At the DFT (PBEsol) level, a (110) slab of Hf₅C₂N₃ in I4/mmm (film thickness 9.1 Å) shows a surface energy of 1.74 J m⁻².
According to SevenNet-l3i5 (machine-learned potential), a (100) slab of orthorhombic Ag₃Sn (film thickness 4.9 Å) has a surface energy of 0.52 J m⁻².
According to DFT (PBE), a (10-10) slab of InScS₃ in P6₃/mmc (film thickness 3.6 Å) has a surface energy of 0.36 J m⁻².
At the SevenNet-l3i5 (machine-learned potential) level, the (001) surface of Al4GeO8 in C2/m (7.6 Å film) shows a surface energy of 1.26 J m⁻².
At the PET-MAD-S 1.6 (machine-learned potential) level, a (11-20) slab of CdHg₂Se₃ in P3m1 (film thickness 8.7 Å) shows a surface energy of 0.25 J m⁻².
At the rigid-ion Morse (force field) level, a (110) slab of MgO (film thickness 18.0 Å) shows a surface energy of 2.02 J m⁻². When MgO (Fm-3m) is measured, the surface energy is 1.2 J/m² (298 K).
According to DFT (PBE), a (110) slab of Mg₂Si in Fm-3m (film thickness 4.5 Å) has a surface energy of 0.73 J m⁻².
According to DFT (PBE), the (110) surface of NbMo in Pm-3m (9.1 Å film) has a surface energy of 2.56 J m⁻².